Simulation summary

1. Ca2O2Br2Cl (space group #8): DFT-LDA density of states within about 0.4 eV of the Fermi level 0.343 states/eV per atom, highest zone-centre vibration of the computed cell 1069 cm⁻¹
2. Cu3AsS4 (space group #215): r2SCAN-L density of states within about 0.4 eV of the Fermi level 0.418 states/eV per atom
3. TaTiHf2Nb2Si4 (space group P2/m): DFT-LDA density of states within about 0.4 eV of the Fermi level 0.421 states/eV per atom
4. HfZrH4 (space group P4/mmm): r²SCAN density of states within about 0.4 eV of the Fermi level 0.203 states/eV per atom, highest zone-centre vibration of the computed cell 1381 cm⁻¹, energy of mixing from ZrH2 and HfH2 in the I4/mmm structure -1.094 meV/atom
5. Zr2PS2 (space group C2/m): rVV10 density of states within about 0.4 eV of the Fermi level 0.351 states/eV per atom
6. Sr4RuN4 (space group #15): GGA-PBEsol density of states within about 0.4 eV of the Fermi level 0.475 states/eV per atom, highest zone-centre vibration of the computed cell 670.8 cm⁻¹
7. IrRuO4 (space group #113), superlattice, 2/2 stacking: GGA-PBEsol density of states within about 0.4 eV of the Fermi level 0.481 states/eV per atom, shear modulus (Hill average) 102.5 GPa, Young's modulus (Hill average) 275.5 GPa, Poisson's ratio (Hill average) 0.343
8. TiMo3 (space group #71): r2SCAN+SOC density of states within about 0.4 eV of the Fermi level 0.662 states/eV per atom
9. Ru2Pd4NiPtGe4 (space group #121): r²SCAN density of states within about 0.4 eV of the Fermi level 0.689 states/eV per atom, highest zone-centre vibration of the computed cell 299.8 cm⁻¹
10. ZrIr2Fe (space group #123): LDA (VWN) density of states within about 0.4 eV of the Fermi level 1.082 states/eV per atom, spin polarisation near the Fermi level -33.52 %, largest spin moment on one atom 1.730 μB
11. Ta6W4CuRh (space group I4/mmm): SOGGA11 density of states within about 0.4 eV of the Fermi level 0.749 states/eV per atom
12. Cu3AgBr4Cl4 (space group #12): rVV10 density of states within about 0.4 eV of the Fermi level 0.486 states/eV per atom, spin polarisation near the Fermi level -26.70 %, highest zone-centre vibration of the computed cell 274.3 cm⁻¹, largest spin moment on one atom 0.473 μB, energy of mixing from AgBrCl and CuBrCl in the P2/m structure 0.576 meV/atom
13. Mg2Y6Ga3Si (space group #107), -2.4% (001) biaxial strain: SCAN density of states within about 0.4 eV of the Fermi level 0.614 states/eV per atom
14. RuPdO4 (space group #65): r²SCAN density of states within about 0.4 eV of the Fermi level 0.574 states/eV per atom
15. Zr3HfTi2Ge2Si (space group #38): DFT-LDA density of states within about 0.4 eV of the Fermi level 0.748 states/eV per atom
16. Al3Zn5P4 (space group #8): HSE density of states within about 0.4 eV of the Fermi level 0.305 states/eV per atom